aluminium orthovanadate (AlVO₄) (P1̄), vanadium-on-aluminum antisite defect, crystallographic site 2i, (x, y, z) = (0.25, 0.8, 0.09) | HSE06 hybrid DFT | ε(+2/+1) − Ev 0.95 eV | Ec − ε(+2/+1) 3.76 eV | ε(+1/0) − Ev 2.28 eV | Ec − ε(+1/0) 2.43 eV | ε(0/-1) − Ev 3.89 eV | Ec − ε(0/-1) 0.83 eV
Ag₂ScInO₄ (P3̄m1), vacant scandium site | HSE06 hybrid DFT | ε(-1/-2) − Ev 0.65 eV | Ec − ε(-1/-2) 1.53 eV | ε(-2/-3) − Ev 1.32 eV | Ec − ε(-2/-3) 0.86 eV
C₁₅H₁₀Cl₂O (P1̄), vacant hydrogen site, crystallographic site 2i, (x, y, z) = (0.39, 0.85, 0.26) | HSE06 hybrid DFT (remark: further charges may be stable) | ε(+1/0) − Ev 0.85 eV | Ec − ε(+1/0) 2.11 eV
wurtzite AlN (P63mc), Li on Al's site next to a vacancy of N | r2SCAN meta-GGA | ε(+2/+1) − Ev -0.10 eV | ε(+1/0) − Ev 1.28 eV | ε(0/-1) − Ev 1.55 eV | ε(-1/-2) − Ev 4.84 eV
Sr₂TaN₃ (C2/c), nitrogen interstitial | HSE06 hybrid DFT (remark: further charges may be stable) | ε(+3/+1) − Ev 0.31 eV | Ec − ε(+3/+1) 3.20 eV | ε(+1/0) − Ev 0.98 eV | Ec − ε(+1/0) 2.53 eV | ε(0/-1) − Ev 2.25 eV | Ec − ε(0/-1) 1.27 eV
wittichenite BiCu₃S₃, substitutional magnesium on the copper site, Wyck. 4a, frac. coords. 0.06 0.17 0.6 | r²SCAN with HSE06 band edges | ε(+1/-1) − Ev 1.49 eV | Ec − ε(+1/-1) 0.22 eV
Cd3BeSe4 (P-43m), Se on Cd's site | HSE06 hybrid DFT | ε(+2/+1) − Ev 0.20 eV | Ec − ε(+2/+1) 1.92 eV | ε(+1/0) − Ev 0.56 eV | Ec − ε(+1/0) 1.56 eV | ε(0/-2) − Ev 1.79 eV | Ec − ε(0/-2) 0.33 eV
Sr2PO3N (Pnma), C on O's site, site 8d at 0.23 0.53 0.33 | r²SCAN with HSE06 band edges | ε(+2/+1) − Ev 0.96 eV | Ec − ε(+2/+1) 4.29 eV | ε(+1/0) − Ev 1.96 eV | Ec − ε(+1/0) 3.29 eV | ε(0/-1) − Ev 2.07 eV | Ec − ε(0/-1) 3.18 eV